DFT results

r2SCAN+rVV10 gives an α-In2Se3-type monolayer of AlInS3 (S-Al-S-In-S from the bottom) (the polar form is the one with its fourfold metal below, uniform polarization reversal at fixed lattice, starting with the fourfold metal below and sixfold above, s is the path length over all atoms) (remark: not checked against measurements) an electrostatic potential offset of the upper vacuum from the lower vacuum at path coordinate s = 2.57 Å of 0.25 V, an electrostatic potential offset of the upper vacuum from the lower vacuum at path coordinate s = 2.95 Å of 0.97 V, an electrostatic potential offset of the upper vacuum from the lower vacuum at path coordinate s = 3.33 Å of 1.38 V, an electrostatic potential offset of the upper vacuum from the lower vacuum at path coordinate s = 3.59 Å of 1.57 V, an electrostatic potential offset of the upper vacuum from the lower vacuum at path coordinate s = 3.91 Å of 1.69 V and an electrostatic potential offset of the upper vacuum from the lower vacuum at path coordinate s = 4.18 Å of 1.77 V.